DFT results

Q: What does HSE06 hybrid DFT give for Sb diffusing interstitially in β-Si3N4 (charge state -1)?
A: The ΔE_m ([0 0 1] direction) is 0.02 eV.